MS0 run on InGa3P3As (R3m), -1% (0001) biaxial strain (remark: doubtful: the differences between the cells may be largely numerical noise or rounding) finished: E_strained − E_unstrained = 1.026 meV atom⁻¹
r2SCAN meta-GGA run on YScIn2N4 (I-4m2), (001) biaxial strain, ε∥ = +4.5%, ε⊥ = 0 finished: E_strained − E_unstrained = 53.38 meV atom⁻¹, mean in-plane normal stress in the tension-positive convention = 13.25 GPa
PET-OMat-S (machine-learned potential) run on ilmenite-type MnNiO3, -2% (0001) biaxial strain finished: E_strained − E_unstrained = 8.741 meV atom⁻¹, mean in-plane normal stress in the tension-positive convention = -7.274 GPa
r2SCAN meta-GGA run on AgCd2AlTe4 (I-42m), -1.5% biaxial strain in the (001) plane finished: E_strained − E_unstrained = 2.037 meV atom⁻¹, mean in-plane normal stress in the tension-positive convention = -0.671 GPa